Computed values

According to DFT-PBEsol, tetragonal ordered Sr0.25Ba0.75S (P4/mmm, No. 123) has a static refractive index n(0) averaged over directions of 2.230 and a refractive index difference ne − no of -0.001.
At the DFT-PBEsol level, monoclinic calcium metavanadate (C2/m, No. 12) (+1% strain along the [001] axis, no transverse cell relaxation) shows a static refractive index n(0) averaged over directions of 1.962.
According to DFT-PBEsol, trigonal ScInGaN3 (P3m1, No. 156) has a static refractive index n(0) averaged over directions of 3.073.
According to DFT-PBEsol, LiZnAsO4 (I-4) has a static refractive index n(0) averaged over directions of 1.755 and a refractive index difference ne − no of 0.046.
According to DFT-PBEsol, rhombohedral LiAlC2O6 (R-3, No. 148) has a static refractive index n(0) averaged over directions of 1.704 and a refractive index difference ne − no of -0.222.
At the DFT-PBEsol level, tetragonal ordered ZnS0.8Se0.2 (I-4, No. 82) shows a static refractive index n(0) averaged over directions of 2.519.
According to DFT-PBEsol, TiSiO4 (P2/c) has a static refractive index n(0) averaged over directions of 2.407.
At the DFT-PBEsol level, rhombohedral BaSrPBr (R3m, No. 160) shows a static refractive index n(0) averaged over directions of 2.411.
At the DFT-PBEsol level, tetragonal ordered RbNaSe0.5Te0.5 (P4mm, No. 99) shows a static refractive index n(0) averaged over directions of 2.049.
At the DFT-PBEsol level, NaGaSnO4 (I-4) shows a static refractive index n(0) averaged over directions of 1.791 and a refractive index difference ne − no of 0.030.
According to DFT-PBEsol, cubic magnesium telluride (F-43m, No. 216) ((001) in-plane biaxial strain of +0.8%) has a static refractive index n(0) averaged over directions of 2.363 and a refractive index difference ne − no of -0.007.
According to DFT-PBEsol, tetragonal Be4CdTe5 (I-4m2, No. 119) has a static refractive index n(0) averaged over directions of 2.810.